Calculated properties

## ordered Mg<sub>0.5</sub>Zn<sub>0.5</sub>Cl<sub>2</sub>, 2D slab
MS2 results
electron affinity: 2.60 eV

## PbZrBr<sub>6</sub>, 2D slab
rSCAN results
electron affinity: 4.30 eV

## In5GaSe6, sheet, +4.8% biaxial strain in its plane
PBE results
electron affinity: 5.04 eV

## SnGeS4, sheet, -1% uniaxial strain in its plane, at right angles to a shortest lattice vector
WC results
electron affinity: 5.91 eV

## WS<sub>2</sub>, 2D slab, in-plane strain: +1.6%, biaxial
HSE06@PBE results
electron affinity: 3.90 eV

## TlGaSSe, 2D slab
PBE results
remark: doubtful
electron affinity: 5.51 eV

## GaTe, 2D slab
HSE06@PBE results
electron affinity: 3.48 eV

## BiI3, sheet
r2SCAN results
electron affinity: 3.90 eV

## GeSc<sub>2</sub>Te<sub>4</sub>, 2D slab
PBE results
electron affinity: 4.49 eV

## ordered SnPtS<sub>2</sub>Te<sub>1.5</sub>Se<sub>0.5</sub>, 2D slab
HSEsol results
remark: doubtful: the k-points may have missed a band edge, or a crossing of bands
electron affinity: 4.92 eV

## Pt<sub>3</sub>ZnSe<sub>4</sub>, 2D slab
PBE results
remark: doubtful
electron affinity: 5.20 eV

## ordered Hf<sub>0.5</sub>Ti<sub>0.5</sub>SSe, 2D slab
HSE03 results
electron affinity: 5.31 eV

## BiSbSe<sub>3</sub>, 2D slab
RPBE results
remark: doubtful
electron affinity: 5.03 eV

## PbBr<sub>2</sub>, 2D slab
PBEsol results
electron affinity: 4.26 eV

## SnO, 2D slab
rSCAN results
remark: doubtful: it relaxed to a cell whose proportions differ from the given one's by over 8%
electron affinity: 2.81 eV

## TiSn<sub>2</sub>S<sub>3</sub>Se<sub>3</sub>, 2D slab
LDA results
remark: doubtful
electron affinity: 6.32 eV

## Al<sub>2</sub>BN<sub>3</sub>, 2D slab, in-plane strain: +1%, biaxial
PBE results
electron affinity: 2.17 eV

## H<sub>2</sub>CdO<sub>2</sub>, 2D slab
PBEsol+SOC results
electron affinity: 2.10 eV

## GaSe, 2D slab, -3% in-plane uniaxial strain perpendicular to the shortest lattice vector
r2SCAN+D3(BJ)-ATM results
electron affinity: 3.56 eV

## CrOBr, 2D slab, in-plane strain: -3%, biaxial
r2SCAN results
electron affinity: 4.48 eV

## ordered GaTe<sub>0.5</sub>Se<sub>0.25</sub>S<sub>0.25</sub>, 2D slab
HSE06 results
remark: doubtful: differences from other cells or methods may come from unequal k-meshes, smearings or other settings
electron affinity: 3.53 eV

## ordered Sn<sub>0.5</sub>Ge<sub>0.5</sub>Bi<sub>2</sub>Te<sub>4</sub>, 2D slab
LDA results
electron affinity: 4.66 eV

## PdTe<sub>2</sub>, 2D slab
r2SCAN results
electron affinity: 3.86 eV

## BiInSe3, sheet, -1.6% biaxial strain in its plane
HSE06@PBE results
remark: doubtful
electron affinity: 4.68 eV

## ordered W<sub>0.5</sub>Mo<sub>0.5</sub>S<sub>1.25</sub>Se<sub>0.75</sub>, 2D slab
optB88-vdW results
remark: doubtful
electron affinity: 3.77 eV

## MoS<sub>2</sub>, 2D slab, in-plane strain: -1.6%, biaxial
r2SCAN results
electron affinity: 4.17 eV

## InS, 2D slab
TPSS results
electron affinity: 4.29 eV

## ordered GeS<sub>0.5</sub>Se<sub>1.5</sub>, 2D slab, keeping the Sn<sub>2</sub>SSe<sub>3</sub> lattice
PBEsol results
electron affinity: 6.08 eV

## GeSb<sub>2</sub>Se<sub>4</sub>, 2D slab
HSE06@PBE results
remark: doubtful
electron affinity: 4.61 eV

## ScBiSb<sub>2</sub>Te<sub>6</sub>, 2D slab
r2SCAN results
remark: doubtful
electron affinity: 4.58 eV

## LaTe<sub>2</sub>I<sub>2</sub>, 2D slab
PBEsol results
electron affinity: 4.56 eV

## GeS, 2D slab, in-plane strain: -1.2%, biaxial
WC results
electron affinity: 3.42 eV